First-principles data

Sr2Ni3PdSn4 (P-4m2) by r2SCAN => unscreened intraband plasma energy 4.47 eV, lowest of the three principal unscreened plasma energies 3.32 eV, lowest plasmon frequency 12.56 eV, plasmonic quality factor −ε1/ε2 at 633 nm 0.63, solar absorptivity of the opaque material 37 %, light transmittance τv of a 10 nm layer 43 %
SrNi2Rh3 (P6/mmm) by r2SCAN => unscreened intraband plasma energy 4.61 eV, lowest of the three principal unscreened plasma energies 4.02 eV, lowest plasmon frequency 9.54 eV, plasmonic quality factor −ε1/ε2 at 633 nm 0.61, solar absorptivity of the opaque material 27 %, light transmittance τv of a 10 nm layer 17 %
Ca2NpIr3 (R-3m) by r2SCAN => unscreened intraband plasma energy 3.02 eV, lowest of the three principal unscreened plasma energies 2.79 eV, lowest plasmon frequency 12.99 eV, solar absorptivity of the opaque material 46 %, light transmittance τv of a 10 nm layer 19 %, hyperbolic window width 0.00 eV
Sr2PdPtZn (Imm2) by r2SCAN => unscreened intraband plasma energy 4.64 eV, lowest of the three principal unscreened plasma energies 3.77 eV, lowest plasmon frequency 7.20 eV, plasmonic quality factor −ε1/ε2 at 633 nm 0.17, solar absorptivity of the opaque material 45 %, light transmittance τv of a 10 nm layer 41 %